Calculated properties

| formula | symmetry | system | method | result |
|---|---|---|---|---|
| AlBN2 | Pmmn | under 2 GPa pressure | r2SCAN | computed band gap 3.93 eV |
| GeSiO4 | Cmmm | [001] axis strained uniaxially by -1% | rigid-ion Morse (force field) | energy relative to the unstrained cell 1.201 meV/atom; uniaxial stress, positive in tension -4.361 GPa |
| Sn2S2SeTe | P3m1 | +1.5% biaxial strain parallel to (0001), zero out-of-plane strain | PBE+D3(BJ) | mean distance to the nearest neighbour 2.720 Å; shortest distance from Te to its first shell of neighbours 2.931 Å; longest distance from Te to its first shell of neighbours 2.931 Å |
| Zr2LaCsO6 | Amm2 | [010] axis strained uniaxially by -3% | r2SCAN | computed band gap 3.58 eV |
| colquiriite-type GaCaLiF6 | - | - | PBE0@PBE | computed smallest direct gap 9.506 eV |
| Pt2PbS2Te | P-4m2 | biaxial ε_∥ = +0.8%, (100) plane | PBE | lattice constant c 23.17 Å; density 8.594 g/cm³; mean distance to the nearest neighbour 2.484 Å; shortest distance from Te to its first shell of neighbours 2.573 Å; longest distance from Te to its first shell of neighbours 2.575 Å; strain normal to the (100) plane -0.380 % |
| L12 SiNi3 | - | lattice fixed to that of PtNi3 | r2SCAN | mean Fermi velocity 1.678 10⁵ m/s; largest spin moment on one atom 0.068 μB |
| NiPd2RuSi4 | Pm | [100] axis strained uniaxially by +1.2% | MACE-MPA-0 (machine-learned potential) | energy relative to the unstrained cell 1.204 meV/atom; uniaxial stress, positive in tension 2.294 GPa |